- amorphous SiO2 of low density, one HF molecule: rev-vdW-DF2 on r2SCAN+rVV10 geometries (remark: not checked against measurements; the glass is a bond-switching model) solution energy at the lowest site (from the free gas, negative if bound, median over 5 cells) -0.42 eV
- organosilicate glass (SiCOH) with two methyl groups to three Si (modelled as Si27C18O45H54), one CO molecule: rev-vdW-DF2 on r2SCAN+rVV10 geometries (remark: not checked against measurements; the glass is a bond-switching model) solution energy at the lowest site (from the free gas, negative if bound, median over 5 cells) -0.22 eV
- SiO₂ (amorphous, Si:OH = 6:1, model formula Si₃₆O₇₅H₆), one NH3 molecule: PBE0-D3(BJ) on r2SCAN+rVV10 geometries (remark: not checked against measurements; the glass is a bond-switching model) solution energy at the lowest site (from the free gas, negative if bound, median over 5 cells) -0.83 eV